- BaNi2SiO6 (R-3m): PET-OMat, harmonic, on a structure that the potential relaxed and DFT didn't lowest zone-center optical phonon frequency (MLIP, imaginary shown as negative) 39 cm^-1, highest Γ-point phonon frequency without LO-TO splitting (machine-learning potential) 961 cm^-1, lowest cell-doubling zone-boundary phonon frequency (MLIP, imaginary modes shown as negative) -86 cm^-1, MLIP minimum phonon frequency ω_min (negative if imaginary, otherwise 0) -86 cm^-1, phonon ω_max (MLIP) 961 cm^-1
- BaV2O2F8 (P6): a learned potential, harmonic, on a structure that the potential relaxed and DFT didn't lowest zone-center optical phonon frequency (MLIP, imaginary shown as negative) 31 cm^-1, highest Γ-point phonon frequency without LO-TO splitting (machine-learning potential) 1093 cm^-1, lowest cell-doubling zone-boundary phonon frequency (MLIP, imaginary modes shown as negative) 17 cm^-1, MLIP minimum phonon frequency ω_min (negative if imaginary, otherwise 0) 0 cm^-1, phonon ω_max (MLIP) 1093 cm^-1, first moment of the normalised phonon DOS from a machine-learned potential 313 cm^-1
- CoHf2Se6 (P-3m1): PET-MAD, harmonic, on a structure that the potential relaxed and DFT didn't lowest zone-center optical phonon frequency (MLIP, imaginary shown as negative) 7 cm^-1, highest Γ-point phonon frequency without LO-TO splitting (machine-learning potential) 271 cm^-1, lowest cell-doubling zone-boundary phonon frequency (MLIP, imaginary modes shown as negative) 4 cm^-1, MLIP minimum phonon frequency ω_min (negative if imaginary, otherwise 0) 0 cm^-1, phonon ω_max (MLIP) 271 cm^-1, first moment of the normalised phonon DOS from a machine-learned potential 147 cm^-1
- Sr5GeAs2 (P-1): PET-MAD, harmonic, on a structure that the potential relaxed and DFT didn't lowest zone-center optical phonon frequency (MLIP, imaginary shown as negative) 30 cm^-1, highest Γ-point phonon frequency without LO-TO splitting (machine-learning potential) 175 cm^-1, lowest cell-doubling zone-boundary phonon frequency (MLIP, imaginary modes shown as negative) -13 cm^-1, MLIP minimum phonon frequency ω_min (negative if imaginary, otherwise 0) -13 cm^-1, phonon ω_max (MLIP) 191 cm^-1
- Mg2Ti3 (C2/m): PET-OMat, harmonic, on a structure that the potential relaxed and DFT didn't lowest zone-center optical phonon frequency (MLIP, imaginary shown as negative) 13 cm^-1, highest Γ-point phonon frequency without LO-TO splitting (machine-learning potential) 301 cm^-1, lowest cell-doubling zone-boundary phonon frequency (MLIP, imaginary modes shown as negative) 4 cm^-1, MLIP minimum phonon frequency ω_min (negative if imaginary, otherwise 0) 0 cm^-1, phonon ω_max (MLIP) 306 cm^-1, first moment of the normalised phonon DOS from a machine-learned potential 174 cm^-1
- In2O (P4/nmm): PET-MAD, harmonic, on a structure that the potential relaxed and DFT didn't lowest zone-center optical phonon frequency (MLIP, imaginary shown as negative) -2 cm^-1, highest Γ-point phonon frequency without LO-TO splitting (machine-learning potential) 502 cm^-1, lowest cell-doubling zone-boundary phonon frequency (MLIP, imaginary modes shown as negative) -26 cm^-1, MLIP minimum phonon frequency ω_min (negative if imaginary, otherwise 0) -26 cm^-1, phonon ω_max (MLIP) 565 cm^-1
- Ti3NbP5 (P3m1): PET-MAD, harmonic, on a structure that the potential relaxed and DFT didn't lowest zone-center optical phonon frequency (MLIP, imaginary shown as negative) -94 cm^-1, highest Γ-point phonon frequency without LO-TO splitting (machine-learning potential) 486 cm^-1, lowest cell-doubling zone-boundary phonon frequency (MLIP, imaginary modes shown as negative) -94 cm^-1, MLIP minimum phonon frequency ω_min (negative if imaginary, otherwise 0) -94 cm^-1, phonon ω_max (MLIP) 486 cm^-1
- Pd8Si (Cmmm): PET-MAD, harmonic, on a structure that the potential relaxed and DFT didn't lowest zone-center optical phonon frequency (MLIP, imaginary shown as negative) 66 cm^-1, highest Γ-point phonon frequency without LO-TO splitting (machine-learning potential) 362 cm^-1, lowest cell-doubling zone-boundary phonon frequency (MLIP, imaginary modes shown as negative) -24 cm^-1, MLIP minimum phonon frequency ω_min (negative if imaginary, otherwise 0) -24 cm^-1, phonon ω_max (MLIP) 364 cm^-1